transition-state theory on HSE06-D3(BJ)//r2SCAN+rVV10 run on amorphous Si3N4 film surface with NH2 and NH site densities of 4.3 and 4.3 nm⁻², respectively, reaction [C6H5S]* + HfCl4 → Cl* + [C6H5S]HfCl3 at a full inhibitor layer of benzenethiol (bound by PhSH + NH2* → C6H5S* + NH3; 3.4 per nm²), less one molecule per cell,, 1.16 nm² surface unit cell, gas-phase pressure of 10 Pa (remark: not checked against measurements; an unconfirmed saddle; its edge-sharing tetrahedra may be unusually reactive; one patch of a glass that a learned potential made; the slab has a lower form; with estimated vibrations) finished: log10[k(250 °C)/s⁻¹] for the adsorbed precursor state reacting = -6.0
ωB97M-V//ωB97X-D3(BJ) run on gas-phase dissociative electron attachment e⁻ + Rh(allyl)(CO)2 → Rh(CO)2 + allyl⁻ (remark: not checked against measurements) finished: thermodynamic threshold energy at 0 K = 2.77 eV